Calculated properties

RuAl2 (Fddd) by derived from r2SCAN and from AFQMC on cohesion (with the RPA's size correction) => cohesive energy by AFQMC per volume 0.3965 eV/Å³
orthorhombic Ba4Si3O10 (Cmce, orthorhombic) by r2SCANh => formation energy -3.06 eV per atom
rhombohedral V2Zr2C3 (R-3m, rhombohedral) by r²SCAN => shear modulus 88 GPa, Young's modulus 232 GPa
Zr2Co2Zn (P4/mbm), (001) surface by r²SCAN => surface energy 1.82 J/m²
tetragonal Mo3Si4(110) surface (I4/mmm, tetragonal) by r²SCAN => work function 4.33 eV
rhombohedral TaLa6O12(21-31) surface (R-3, rhombohedral) by r²SCAN => ionization potential 5.33 eV
monoclinic C2Cl4F2 (P21/c, monoclinic) by HSE => calculated least direct gap 6.78 eV
RbSrI3 (Cmcm) by HSE => calculated least direct gap 4.84 eV